First-principles data

In the lab, bulk CuGaO2 (phase not stated) shows an optical gap of 3.6 eV (direct absorption edge, at F and L points). We ran DFT-HSE06 on the 2H-CuGaO2 (11-20) surface (space group P63/mmc) (film thickness 7.6 Å) and found that its theoretical band gap is 2.0 eV.
We ran DFT-PBE on the neutral cesium vacancy (V(Cs)) in Cs2I6Sn (space group Fm-3m) (periodic cell with 36 atoms) and found that its net spin magnetic moment per cell is 0.902 μ_B and its maximum atom-resolved spin moment is 0.026 μ_B.